Relaxed structures from a DFT study of interstitial Cu at the In core of the 30° Shockley partial in InP (F-43m)

They can include metastable forms and reference structures, such as a clean host or a free molecule. Learned potentials proposed many of the starting structures, and made any amorphous part.

The defect in the dipole's cell (CuIn288P288, charge +3), relaxed in r2SCAN:
577
Lattice="22.3452 -20.4671 0.9988 21.172 20.4671 -0.9253 0 0 16.707" pbc="T T T"
P 13.005 9.784 -0.401
P 27.512 9.783 -0.254
In 15.43 10.628 -0.282
In 29.906 10.644 -0.345
P 15.461 13.199 -0.267
In 17.967 3.837 -0.151
P 17.894 6.389 -0.226
P 25.14 6.374 -0.189
In 20.31 7.226 -0.189
In 27.535 7.235 -0.243
P 20.284 9.782 -0.211
In 22.696 10.628 -0.204
P 22.699 13.184 -0.17
In 17.893 14.03 -0.183
In 25.104 14.036 -0.202
P 22.808 2.966 -0.099
In 25.204 3.822 -0.117
P 17.964 16.594 -0.094
P 25.129 16.59 -0.122
In 20.393 17.465 -0.071
In 15.86 0.444 0.039
In 22.942 0.415 0.035
P 13.523 -0.477 0.142
In 20.701 -2.981 0.175
In 13.548 -3.03 0.294
In 27.975 -3.002 0.261
P 30.517 -7.247 0.402
P 32.948 -3.778 0.398
In 11.175 -6.558 0.482
In 32.937 -6.374 0.496
P 11.226 -4.046 0.494
P 8.738 -7.285 0.617
Cu 35.023 1.686 0.567
In 6.347 -3.007 0.735
In 35.384 -2.989 0.794
P 6.391 -0.445 0.868
In 4.06 0.467 0.984
P 42.944 -0.44 1.082
P 35.625 -0.406 1.243
In 40.561 0.433 1.159
P 4.406 3.001 1.241
In 6.861 3.829 1.305
P 6.92 6.385 1.422
P 9.973 -0.635 1.632
In 35.986 4.058 1.605
P 35.978 6.55 1.553
In 9.359 7.195 1.621
P 11.892 2.921 1.72
P 33.562 3.143 1.655
In 31.128 7.313 1.718
P 31.13 9.846 1.735
In 11.793 10.654 1.669
In 14.302 3.823 1.847
P 14.243 6.381 1.766
P 28.758 6.395 1.839
P 16.652 9.788 1.815
In 26.307 10.632 1.842
In 28.804 3.845 1.918
P 21.524 6.377 1.907
In 16.666 7.227 1.85
In 23.931 7.226 1.9
P 23.903 9.78 1.883
In 19.073 10.627 1.875
P 19.093 13.187 1.907
P 26.304 13.185 1.873
In 21.509 14.04 1.926
P 31.221 -0.486 2.031
P 19.184 2.977 1.96
P 26.423 2.967 1.975
In 21.593 3.823 1.98
P 21.566 16.6 2.014
In 23.98 17.467 1.992
P 24.165 -0.446 2.131
In 12.244 0.411 2.145
In 19.352 0.429 2.143
In 26.551 0.416 2.114
In 21.942 -16.614 2.24
P 16.952 -0.423 2.189
P 19.52 -17.481 2.296
P 22.001 -14.06 2.332
In 24.423 -13.213 2.34
In 21.996 -6.388 2.344
P 21.924 -3.835 2.27
In 17.103 -2.974 2.302
In 24.333 -2.997 2.283
In 17.241 -13.147 2.396
P 24.439 -10.656 2.373
P 17.209 -10.608 2.424
In 19.622 -9.775 2.376
In 26.861 -9.82 2.421
P 26.846 -7.259 2.392
P 19.584 -7.226 2.359
In 14.753 -6.391 2.448
P 29.214 -3.861 2.375
P 14.709 -3.839 2.409
In 31.625 -2.995 2.427
In 29.265 -6.423 2.471
In 9.961 -3.098 2.476
In 33.429 0.607 2.485
P 31.725 -10.694 2.566
In 12.372 -9.796 2.567
P 12.356 -7.255 2.608
P 34.161 -7.229 2.609
In 7.532 -6.435 2.714
In 36.591 -6.399 2.806
P 7.558 -3.886 2.773
In 7.821 0.428 2.801
P 36.648 -3.816 2.876
In 39.107 -3.01 2.993
P 2.971 -0.441 3.09
In 0.59 0.437 3.142
P 39.358 -0.455 3.22
In 36.996 0.421 3.328
P 8.133 2.927 3.377
P 37.122 2.995 3.589
In 10.592 3.72 3.747
P 10.583 6.305 3.731
In 34.767 7.312 3.683
In 32.369 3.969 3.848
P 32.356 6.493 3.783
In 12.999 7.204 3.836
P 13.005 9.781 3.775
In 29.919 10.67 3.836
In 27.545 7.246 3.93
P 27.523 9.796 3.922
In 15.428 10.631 3.891
P 15.454 13.203 3.902
P 15.526 2.972 3.973
P 30.039 2.953 3.977
In 17.95 3.819 4.031
P 17.886 6.377 3.951
P 25.15 6.38 3.987
In 20.304 7.223 3.989
P 20.285 9.781 3.966
In 22.697 10.633 3.973
P 22.713 13.193 4.006
In 17.883 14.033 3.994
In 25.123 14.053 3.975
P 22.817 2.97 4.077
In 25.211 3.827 4.056
P 17.945 16.596 4.083
P 25.188 16.614 4.054
In 20.372 17.458 4.109
P 27.726 -0.464 4.233
P 20.586 -0.434 4.221
In 15.663 0.428 4.24
In 22.976 0.421 4.215
In 30.1 0.378 4.171
P 23.128 -17.474 4.325
In 25.555 -16.613 4.335
In 18.355 -16.599 4.405
P 25.627 -14.057 4.432
In 20.814 -13.194 4.43
P 23.205 -7.242 4.44
P 25.555 -3.853 4.39
P 18.318 -3.833 4.384
In 20.719 -2.985 4.354
In 27.967 -3.012 4.437
P 13.223 -0.431 4.37
P 18.398 -14.046 4.472
In 28.054 -13.216 4.502
P 28.088 -10.653 4.52
P 20.815 -10.64 4.463
In 16.007 -9.779 4.528
In 23.232 -9.798 4.459
P 15.976 -7.234 4.519
In 18.38 -6.384 4.452
In 25.622 -6.411 4.47
In 13.475 -2.98 4.476
P 13.601 -10.627 4.624
In 30.516 -9.814 4.635
P 30.528 -7.235 4.575
P 32.982 -3.743 4.557
In 11.111 -6.346 4.67
In 32.944 -6.34 4.667
P 11.057 -3.76 4.687
P 8.732 -7.251 4.796
In 6.433 -3 4.904
In 35.448 -2.991 4.988
P 6.731 -0.441 4.994
In 4.288 0.426 5.131
P 42.894 -0.449 5.273
In 40.524 0.435 5.342
In 33.606 0.656 5.278
P 35.851 -0.475 5.44
P 4.441 2.98 5.408
In 6.883 3.812 5.462
P 6.93 6.375 5.585
In 35.982 3.941 5.691
P 35.989 6.473 5.74
In 9.363 7.195 5.789
In 11.792 10.656 5.842
P 11.84 2.886 5.927
P 33.598 3.118 5.892
P 14.229 6.358 5.947
In 31.137 7.299 5.891
P 31.133 9.836 5.908
In 14.272 3.793 6.035
In 28.811 3.838 6.046
P 28.762 6.39 6.008
In 16.654 7.216 6.024
P 16.645 9.78 5.988
In 19.068 10.624 6.05
In 26.304 10.627 6.016
P 19.189 2.978 6.132
P 26.427 2.968 6.149
P 21.525 6.377 6.082
In 23.931 7.225 6.072
P 23.901 9.778 6.058
P 19.091 13.186 6.079
P 26.297 13.177 6.055
In 21.508 14.041 6.098
In 21.596 3.824 6.152
P 21.57 16.601 6.182
In 23.983 17.477 6.151
P 16.97 -0.432 6.287
P 24.165 -0.444 6.329
P 31.474 -0.391 6.254
In 19.363 0.429 6.28
In 26.551 0.418 6.312
In 21.945 -16.607 6.425
P 19.531 -17.477 6.473
P 22.007 -14.052 6.511
In 24.424 -13.196 6.519
P 24.447 -10.64 6.55
P 19.583 -7.227 6.545
In 21.995 -6.388 6.526
P 14.709 -3.849 6.536
P 21.926 -3.834 6.457
P 29.255 -3.827 6.542
In 17.101 -2.982 6.459
In 24.335 -2.996 6.465
In 17.226 -13.16 6.574
P 17.209 -10.617 6.611
In 19.621 -9.777 6.557
In 26.87 -9.804 6.6
P 26.863 -7.241 6.568
In 14.758 -6.399 6.605
In 29.285 -6.397 6.642
In 31.669 -2.938 6.583
In 12.103 0.404 6.565
P 31.726 -10.694 6.74
In 12.371 -9.799 6.704
P 12.358 -7.26 6.698
P 34.16 -7.229 6.779
In 7.525 -6.449 6.906
In 9.925 -3.098 6.917
In 36.597 -6.43 6.995
P 7.527 -3.904 6.996
P 36.661 -3.862 7.077
In 39.104 -3.012 7.183
P 2.997 -0.428 7.186
In 7.679 0.445 7.226
In 0.605 0.437 7.273
P 39.359 -0.457 7.434
In 37.012 0.47 7.506
P 8.087 2.964 7.58
P 9.931 -0.626 7.741
P 37.133 3.013 7.749
In 34.77 7.321 7.832
In 10.559 3.739 7.943
P 10.573 6.318 7.909
P 13.004 9.783 7.949
In 32.346 3.954 7.951
P 32.364 6.484 7.966
In 12.994 7.207 8.012
In 29.908 10.638 8.012
P 15.554 2.976 8.145
P 17.891 6.39 8.125
In 27.54 7.231 8.099
P 20.282 9.782 8.141
P 27.512 9.779 8.097
In 15.432 10.619 8.072
In 22.694 10.628 8.148
P 15.465 13.188 8.089
P 30.011 3.005 8.157
In 17.964 3.838 8.201
In 25.206 3.824 8.225
P 25.142 6.375 8.163
In 20.308 7.227 8.162
P 22.697 13.184 8.183
In 17.891 14.032 8.172
In 25.103 14.036 8.151
P 25.128 16.59 8.232
In 30.179 0.462 8.29
P 22.809 2.968 8.253
P 17.963 16.596 8.262
In 20.392 17.465 8.287
P 20.542 -0.428 8.405
P 27.813 -0.445 8.395
In 15.858 0.444 8.392
In 22.944 0.417 8.397
P 23.141 -17.476 8.5
In 25.568 -16.615 8.498
In 20.702 -2.979 8.531
P 13.521 -0.477 8.496
In 18.369 -16.595 8.576
P 25.632 -14.059 8.6
P 18.405 -14.044 8.648
In 20.818 -13.19 8.607
P 20.823 -10.637 8.64
In 23.239 -9.792 8.638
P 23.217 -7.236 8.617
In 18.366 -6.378 8.63
In 25.634 -6.399 8.644
P 18.296 -3.825 8.563
P 25.579 -3.839 8.565
In 13.547 -3.03 8.648
In 27.995 -3 8.602
In 28.062 -13.228 8.67
P 28.089 -10.661 8.695
In 15.991 -9.772 8.703
P 15.957 -7.223 8.7
P 32.966 -3.763 8.73
P 13.577 -10.603 8.798
In 30.514 -9.82 8.81
P 30.523 -7.24 8.751
In 11.173 -6.558 8.839
In 32.941 -6.361 8.841
P 11.225 -4.046 8.849
P 8.739 -7.289 8.972
In 6.346 -3.006 9.088
In 35.415 -3.028 9.149
P 6.392 -0.444 9.223
In 4.061 0.468 9.342
P 35.714 -0.459 9.528
P 42.95 -0.442 9.452
In 40.566 0.432 9.519
P 4.404 3.001 9.6
In 6.859 3.829 9.66
In 35.992 3.946 9.841
P 6.919 6.385 9.777
In 33.55 0.676 9.94
P 35.982 6.473 9.899
P 9.973 -0.635 9.984
P 33.573 3.157 10.049
In 9.358 7.193 9.974
In 11.792 10.649 10.02
P 11.891 2.921 10.073
P 14.242 6.381 10.119
In 31.141 7.294 10.067
P 31.135 9.831 10.09
In 14.301 3.823 10.2
In 28.785 3.857 10.233
P 28.759 6.403 10.188
In 16.666 7.225 10.205
In 23.928 7.228 10.248
P 16.652 9.785 10.172
P 23.901 9.781 10.234
In 19.073 10.625 10.229
In 26.305 10.631 10.191
P 26.304 13.184 10.225
P 19.181 2.978 10.311
P 26.416 2.967 10.323
In 21.59 3.825 10.329
P 21.521 6.378 10.259
P 19.093 13.185 10.26
In 21.509 14.038 10.281
In 23.981 17.466 10.347
P 21.568 16.598 10.369
P 16.947 -0.424 10.543
P 24.19 -0.441 10.484
P 31.39 -0.437 10.454
In 12.243 0.411 10.498
In 19.345 0.43 10.495
In 26.582 0.419 10.463
In 21.953 -16.611 10.601
P 21.931 -3.833 10.623
In 24.341 -2.993 10.634
P 19.537 -17.479 10.651
P 22.009 -14.056 10.687
In 17.224 -13.164 10.742
In 24.429 -13.206 10.695
P 24.447 -10.647 10.727
In 19.619 -9.779 10.728
P 19.586 -7.228 10.713
P 26.86 -7.244 10.745
In 21.998 -6.387 10.697
P 29.247 -3.834 10.724
In 17.101 -2.975 10.656
P 17.207 -10.62 10.777
In 26.869 -9.808 10.774
In 14.752 -6.394 10.802
In 29.281 -6.407 10.82
P 14.708 -3.841 10.763
In 9.96 -3.097 10.83
In 31.673 -3.002 10.776
P 31.723 -10.695 10.919
In 12.373 -9.802 10.92
P 12.356 -7.26 10.963
P 34.158 -7.235 10.957
In 7.531 -6.434 11.065
P 7.558 -3.885 11.126
In 36.594 -6.43 11.167
P 36.65 -3.854 11.243
In 7.823 0.429 11.154
In 39.098 -3.019 11.348
P 2.974 -0.442 11.449
In 0.595 0.437 11.503
P 39.297 -0.453 11.571
In 36.947 0.482 11.635
P 8.134 2.927 11.732
P 37.106 3.02 11.921
In 34.779 7.285 12.008
In 10.592 3.719 12.101
In 32.313 3.95 12.146
P 10.583 6.304 12.084
P 32.363 6.474 12.147
P 13.004 9.779 12.128
In 12.999 7.202 12.19
In 29.918 10.671 12.181
P 15.526 2.972 12.326
P 29.985 3.004 12.337
P 17.886 6.376 12.306
P 25.145 6.383 12.337
In 20.303 7.222 12.342
In 27.537 7.251 12.277
P 20.285 9.78 12.32
P 27.521 9.8 12.272
In 15.429 10.624 12.251
In 22.698 10.632 12.326
P 15.455 13.195 12.267
In 17.885 14.027 12.346
In 25.124 14.051 12.328
P 22.811 2.971 12.425
In 17.95 3.819 12.384
In 25.202 3.832 12.402
P 22.715 13.191 12.36
P 17.946 16.592 12.433
P 25.19 16.612 12.408
In 30.14 0.471 12.515
In 20.373 17.457 12.463
P 27.786 -0.453 12.577
P 20.583 -0.436 12.568
In 15.66 0.428 12.593
In 22.971 0.421 12.555
P 23.124 -17.474 12.693
In 18.354 -16.596 12.743
In 25.552 -16.613 12.696
P 18.318 -3.837 12.736
P 25.57 -3.843 12.741
In 20.718 -2.987 12.705
P 13.221 -0.432 12.724
P 25.625 -14.058 12.788
P 18.394 -14.045 12.823
In 20.811 -13.193 12.779
P 20.815 -10.639 12.815
In 23.233 -9.795 12.811
P 23.21 -7.238 12.793
In 18.378 -6.388 12.804
In 25.628 -6.404 12.822
In 13.475 -2.98 12.829
In 27.985 -3.008 12.786
In 28.052 -13.218 12.856
P 28.084 -10.655 12.875
In 16.003 -9.788 12.877
P 15.974 -7.242 12.872
P 30.519 -7.241 12.931
P 32.963 -3.775 12.924
P 13.6 -10.649 12.973
In 30.512 -9.82 12.988
In 32.94 -6.374 13.023
In 11.11 -6.346 13.022
P 11.056 -3.76 13.04
P 8.731 -7.25 13.146
In 6.435 -3 13.257
In 35.413 -3.033 13.325
P 6.735 -0.441 13.348
In 4.293 0.426 13.486
P 42.873 -0.447 13.622
P 35.685 -0.46 13.69
In 40.499 0.436 13.672
P 4.443 2.979 13.764
In 6.885 3.812 13.816
P 6.93 6.374 13.939
In 35.973 3.939 14.035
P 35.977 6.467 14.091
In 9.363 7.194 14.143
P 33.553 3.16 14.241
In 31.127 7.309 14.235
In 11.793 10.649 14.198
In 33.547 0.675 14.298
P 11.841 2.887 14.281
P 14.229 6.358 14.301
P 16.647 9.778 14.347
P 31.129 9.844 14.255
In 14.273 3.793 14.39
In 28.772 3.865 14.428
P 21.524 6.376 14.435
P 28.75 6.409 14.362
In 16.655 7.214 14.381
In 23.93 7.224 14.427
P 23.901 9.777 14.412
In 19.07 10.622 14.404
In 26.304 10.627 14.37
P 19.093 13.184 14.433
P 26.298 13.177 14.409
P 19.189 2.977 14.485
P 26.405 2.968 14.498
In 21.596 3.823 14.506
In 21.51 14.039 14.452
P 21.572 16.6 14.533
In 23.986 17.476 14.503
P 16.969 -0.433 14.639
P 31.367 -0.448 14.638
In 19.362 0.428 14.63
In 26.537 0.418 14.638
P 24.156 -0.448 14.663
P 19.492 -17.48 14.834
In 21.921 -16.611 14.785
P 21.925 -3.838 14.808
In 17.101 -2.983 14.811
In 24.334 -2.999 14.815
P 21.995 -14.057 14.864
In 17.219 -13.168 14.924
In 24.416 -13.202 14.873
P 24.44 -10.646 14.903
In 19.616 -9.783 14.909
P 19.581 -7.232 14.897
P 26.854 -7.247 14.923
In 21.993 -6.392 14.878
P 14.709 -3.85 14.888
P 29.235 -3.839 14.906
In 12.104 0.404 14.919
P 17.203 -10.624 14.964
In 12.371 -9.802 15.047
In 26.863 -9.81 14.955
P 12.358 -7.262 15.048
In 14.758 -6.4 14.957
In 29.276 -6.412 15.002
In 31.658 -3.011 14.967
P 31.725 -10.696 15.093
P 34.158 -7.236 15.138
In 7.525 -6.448 15.257
In 36.59 -6.419 15.349
P 7.528 -3.904 15.349
In 9.926 -3.097 15.27
P 36.64 -3.838 15.429
In 39.101 -3.037 15.532
P 2.994 -0.428 15.535
In 0.602 0.436 15.616
In 7.682 0.446 15.581
P 39.339 -0.473 15.768
In 36.979 0.365 15.805
P 8.09 2.963 15.933
P 9.932 -0.627 16.095
P 37.016 2.967 16.135
In 34.753 7.333 16.172
In 10.561 3.74 16.297
In 32.309 3.994 16.337
P 10.574 6.319 16.263
P 32.345 6.514 16.316
In 12.996 7.207 16.368
P 15.556 2.976 16.5
P 29.988 3.011 16.509
P 27.74 -0.453 16.732
In 30.09 0.471 16.669
P 23.133 -17.478 16.849
In 25.563 -16.617 16.849
P 20.541 -0.43 16.753
In 18.312 -16.629 16.947
P 18.295 -3.825 16.915
P 25.564 -3.849 16.918
P 18.377 -14.07 17.003
P 25.628 -14.062 16.952
In 20.799 -13.209 16.96
In 28.059 -13.232 17.023
P 20.811 -10.652 16.993
P 28.085 -10.666 17.048
In 23.228 -9.804 16.991
P 23.207 -7.247 16.97
In 18.366 -6.378 16.982
In 25.623 -6.408 17
P 13.574 -10.595 17.148
In 15.991 -9.771 17.054
P 15.956 -7.222 17.052
In 30.511 -9.826 17.164
